Computed values

Calculations on hafnium platinum sulfide (HfPtS4) [P2/m] with PET-OMat-S (machine-learned potential) (remark: doubtful: it includes the strain energy of another functional's geometry) yield an E_form of -0.89 eV/atom.

Calculations on H8PbSi [Amm2] with DFT-r2SCAN (remark: doubtful: it includes the strain energy of another functional's geometry) yield an E_form of 0.34 eV/atom.

With r²SCAN+rVV10, we obtain for RuAl2 [I4/mmm] an E_form of -0.75 eV/atom.

With DFT-r2SCAN, we obtain for zirconium titanium oxide (Zr3TiO8) [C222] (remark: doubtful: it includes the strain energy of another functional's geometry) an E_form of -3.63 eV/atom.

Calculations on intermetallic TiFeCoNi [Pmm2] with DFT-PBEsol yield an E_form of -0.20 eV/atom.

With DFT-r2SCAN, we obtain for rocksalt cesium bromide an E_form of -2.12 eV/atom. When CsBr (Pm-3m) is measured, the formation enthalpy is -400 kJ/mol (298 K).

With DFT-r2SCAN, we obtain for CN2TiW2 [P-6m2] an E_form of -0.87 eV/atom.

With MACE-MPA-0 (machine-learned potential), we obtain for mercuric sulfate [Pmn21] an E_form of -1.19 eV/atom. As measured, it has a formation enthalpy of -704.2 kJ/mol (orthorhombic, 298 K).

Calculations on ZrTiSi2 [P-6m2] with DFT-r2SCAN (remark: doubtful: it includes the strain energy of another functional's geometry) yield an E_form of -0.71 eV/atom.

With DFT (LDA), we obtain for indium aluminum phosphide (In2AlP3) [I-4m2] (remark: doubtful: it includes the strain energy of another functional's geometry) an E_form of -0.34 eV/atom.

Calculations on zinc tin sulfide (ZnSnS3) [P3m1] (initial space group P3m1) with PBE+D3(BJ) yield an E_form of -0.54 eV/atom.

Calculations on strontium cobalt oxide (SrCo4O7) [C2/c] with PBE+U yield an E_form of -1.62 eV/atom.